* surface-hydroxylated bixbyite-structured In<sub>2</sub>O<sub>3</sub>(111) bearing 3.4 bridge-bonded OH per nm², surface O atom (bonded to H and 3 In; 0.3 Å below the surface's top heavy atom; one of 3 alike): r2SCAN ΔSCF on r2SCAN+rVV10 geometries O 1s BE (vs. E<sub>vac</sub>, one-point calibration to experiment) 536.43 eV, ΔBE(O 1s) vs. the substrate peak 2.56 eV, initial-state O 1s chemical shift referenced to the substrate signal 1.47 eV, O 1s XPS shift due to final-state effects, measured from the substrate's own peak 1.09 eV
* metal-insulator-metal stack (amorphous Al<sub>2</sub>O<sub>3</sub>, W(110) electrodes, O excess of 6.2 atoms/nm²), O atom (bonded to 2 Al at 1.79 to 1.93 Å and 2 W at 2.25 to 2.27 Å; 1.9 Å into the amorphous Al2O3 from the electrode's outer plane) in a stack: r2SCAN ΔSCF (remark: atoms' shifts narrowly missed their lab check; one small model of the interface; the stack has a lower, rebuilt form; the oxide's binding energies are probably too high) O 1s binding energy relative to the Fermi level, calibrated to one measured line 531.15 eV
* clean TiN(100) slab, O atom (in C5H2F5O2; bonded to H and C, and to Ti of the surface; donating an H bond to O) of reacted hexafluoroacetylacetone (enol) (split into C5H2F5O2 (on Ti) and F (on Ti)), coverage = 0.86/nm2: RPBE ΔSCF on r2SCAN+rVV10 geometries (remark: its lab check passed, but had no case like this; other products may be lower) O 1s binding energy (referenced to the Fermi level, calibrated to one measured line) 533.95 eV
* amorphous SiO<sub>2</sub> surface at a coverage of 4.1 OH per nm², O atom (in C2H4O; bonded to C, and to Si of the surface; accepting an H bond from O) of reacted MeCHO (inserted into a surface Si-O bond), coverage = 0.69/nm2: r2SCAN ΔSCF on r2SCAN+rVV10 geometries (remark: its lab check passed, but had no case like this; one small patch, and a learned potential made the glass; the surface is metastable, as it has a lower form; other products may be lower) O 1s core ionization energy (relative to the vacuum level of the surface with no adsorbate, calibrated using one experimental peak) 538.38 eV, ΔBE(O 1s) vs. the substrate peak 0.17 eV, initial-state O 1s chemical shift referenced to the substrate signal 0.23 eV, O 1s XPS shift due to final-state effects, measured from the substrate's own peak -0.06 eV
* AlN(10-10) fully covered with Al-OH and N-H groups (one OH per top Al, one H per top N), surface O atom (bonded to Al, and to Hf of the adsorbate; accepting an H bond from N; level with the adsorbate-free surface's top heavy atom) beside the adsorbed product of the step O-H* + Hf(NMe2)4 → O-Hf(NMe2)3* + HNMe2, coverage = 1.08/nm2: HSE06 ΔSCF on r2SCAN+rVV10 geometries (remark: its lab check passed, but had no case like this; the surface is metastable, as it has a lower form; the product may have lower forms) O 1s core ionization energy (relative to the vacuum level of the surface with no adsorbate, calibrated using one experimental peak) 534.46 eV
* hydroxyl-covered (0001) face of alpha-Al<sub>2</sub>O<sub>3</sub> bearing 15.3 bridged OH groups per square nanometre, surface O atom (bonded to H and Al, and to Al of the adsorbate; donating 2 H bonds to O; 0.2 Å above the adsorbate-free surface's top heavy atom) beside the adsorbed product of the step O-SiMe3* + AlMe3 → O-AlMe2* + SiMe4 (earlier: SiMe3(NMe2) binds at O-H and loses NMe2 as HNMe2), coverage = 0.73/nm2: HSE06 ΔSCF on r2SCAN+rVV10 geometries (remark: its lab check passed, but had no case like this; the product may have lower forms) O 1s core ionization energy (relative to the vacuum level of the surface with no adsorbate, calibrated using one experimental peak) 536.09 eV, ΔBE(O 1s) vs. the substrate peak 1.93 eV
* OH-terminated m-HfO<sub>2</sub>(-111) (terminal OH: 2.3 nm⁻², bridging OH: 2.3 nm⁻²), O atom (in C9H17HfN2O3; bonded to O and C; one of 2 alike) of the adsorbed product of the step O-Hf(C5H5)(NMe2)2* + O3 → O-Hf(NMe2)2(C5H5O3)* (earlier: HfCp(NMe2)3 binds at O-H and loses NMe2 as HNMe2), coverage = 0.76/nm2: PBEsol ΔSCF on r2SCAN+rVV10 geometries (remark: its lab check passed, but had no case like this; the product may have lower forms; less sure, as electrons probably drifted into a level that the hole pulls down) O 1s core ionization energy (relative to the vacuum level of the surface with no adsorbate, calibrated using one experimental peak) 538.45 eV, ΔBE(O 1s) vs. the substrate peak 3.10 eV
* gaseous pentacarbonyliron (Fe(CO)5), O atom (bonded to C; the higher in binding energy of 2 such; one of 2 alike), isolated gas-phase molecule: RPBE ΔSCF on r2SCAN+rVV10 geometries O 1s BE (vs. E<sub>vac</sub>, one-point calibration to experiment) 540.11 eV, ΔBE(O 1s) vs. gas-phase H<sub>2</sub>O (reference O bonded to 2 H) 0.21 eV